Simulation summary

* (110) BaGeAs2 surface in I-42d, #122, 7.9 Å slab: DFT (PBEsol) ionisation energy 4.19 eV
* (001) Li9BiSb2 surface in Immm, #71, 20.8 Å slab: r2SCAN meta-GGA ionisation energy 3.90 eV
* (10-10) CsVI3 surface in P63/mmc, #194, 6.9 Å slab: HSE12 (remark: not the ground state) ionisation energy 5.58 eV
* (100) SrAg2Te2 surface in I4/mmm, #139, 4.2 Å slab: DFT-LDA ionisation energy 4.01 eV
* bismuth sesquioxide (Bi2O3) in Pbcn, #60, (010) surface plane, 7.8 Å slab: r2SCAN meta-GGA ionisation energy 5.01 eV
* (110) MnZn2N3 surface in Cmc21, #36, 9.4 Å slab: r2SCAN meta-GGA (remark: not the ground state) ionisation energy 4.62 eV
* Hf2ZrS3Se3 in P31m, #157, ultrathin sheet, number of layers: 1: mTASK (remark: doubtful) ionisation energy 6.25 eV
* MgCd2Se3 in P-3m1, (10-10) surface, 13.7 Å film: HSEsol ionisation energy 6.28 eV